* Σ51 (551)[1-10] symmetric tilt grain boundary in fcc Cu, pulled along its normal at 0 K with the lateral lattice held, 48-site bicrystal 2.5 Å across at its narrowest with boundaries 12 Å apart, 450 eV cutoff, strain counted from the clean bicrystal's length: DFT (r2SCAN) (remark: not fully relaxed) distance from the center of the largest void to the nearest nucleus at 30% strain 3.4 Å, maximum relative lateral slip of neighbor atoms at 30% strain 2.3 Å